Simulation summary

[r²SCAN+rVV10] one HF molecule on free-standing monolayer h-BN with a ten-atom hole (two fused rings) whose 8 rim atoms each carry one H, the relaxed defect's two sides differ, and one is called the upper, in its physisorption well on the upper side: nearest H–B distance (H in the molecule, B in the sheet) = 2.63 Å, F-H bond length in the molecule = 0.942 Å, maximum atomic displacement in the sheet = 0.63 Å, total spin moment Ms = 0.00 Bohr magnetons